Computed values

Formula; Symmetry; Case; Method; Result
CGaW2; P63/mmc; -; MS-PBEl; N(E) within ~0.2 eV of EF 0.523 states/eV per atom
L12 Ni3Ti; Pm-3m; -; WC; "N(E) within ~0.2 eV of EF 0.428 states/eV per atom; average Fermi velocity 2.086 10⁵ m/s"
Si2Ta3Zr; Fmm2; -; r2SCAN meta-GGA; "N(E) within ~0.2 eV of EF 0.554 states/eV per atom; product of resistivity and electron mean free path, averaged over directions 14.59 10⁻¹⁶ Ω m²"
NbS2; R-3m; -1.5% biaxial strain in (0001), no Poisson relaxation; TASK; "N(E) within ~0.2 eV of EF 0.534 states/eV per atom; average Fermi velocity 4.882 10⁵ m/s"